Simulation summary

RuO4 adsorbed on bare rutile SnO2(110), coverage 0.78 per nm², intact by r²SCAN+rVV10 => closest bonding distance of adsorbate O to surface Sn 2.29 Å, largest change in Ru–O bond distance upon adsorption 0.044 Å